Calculated properties

[r²SCANh] PaNb7B8O32 (I-42m): volume = 9 Å³/atom
[r2SCAN] Mn3Pt4Al (I4/mmm): volume = 15 Å³/atom